Calculated properties

We ran r²SCAN+D4 on Sr2Bi2O7 (Imma) (+1% biaxial strain in the (010) plane) and found that its total energy per atom referenced to zero strain is 1.864 meV/atom and its direction-averaged in-plane stress σ_ip (positive for tension) is 1.968 GPa.
When Pd3Pt6ScY2 (C2/m, #12) (ε_biax = -1.5% in the (010) plane) is calculated with PET-MAD-S 1.6 (machine-learned potential), the total energy per atom referenced to zero strain is 5.736 meV/atom and the direction-averaged in-plane stress σ_ip (positive for tension) is -3.713 GPa.